{"compound": "ZnAl6", "space_group": "Cmcm", "method": "r2SCAN meta-GGA", "mean Bader charge (Zn) [e]": -1.58, "mean Bader charge (Al) [e]": 0.26}